DFT results

DFT (r2SCAN) gives Zr3Rh2Cu (P4/mmm) a ⟨q$_{Bader}$⟩(Zr) of 1.49 e, a ⟨q$_{Bader}$⟩(Rh) of -1.62 e and a ⟨q$_{Bader}$⟩(Cu) of -1.22 e. r²SCAN+rVV10 gives C$_{15}$H$_{8}$F$_{3}$NO$_{2}$ (Cc) a ⟨q$_{Bader}$⟩(C) of 0.33 e, a ⟨q$_{Bader}$⟩(H) of 0.09 e, a ⟨q$_{Bader}$⟩(O) of -1.20 e, a ⟨q$_{Bader}$⟩(N) of -1.29 e and a ⟨q$_{Bader}$⟩(F) of -0.68 e. DFT (r2SCAN) gives HfCuAl$_{5}$ (P4/mmm) a ⟨q$_{Bader}$⟩(Hf) of 0.76 e, a ⟨q$_{Bader}$⟩(Cu) of -2.65 e and a ⟨q$_{Bader}$⟩(Al) of 0.38 e. r²SCAN+U gives MgZnNi$_{4}$O$_{8}$ (C2/m) a ⟨q$_{Bader}$⟩(Mg) of 1.76 e, a ⟨q$_{Bader}$⟩(Zn) of 1.37 e, a ⟨q$_{Bader}$⟩(Ni) of 1.42 e and a ⟨q$_{Bader}$⟩(O) of -1.10 e.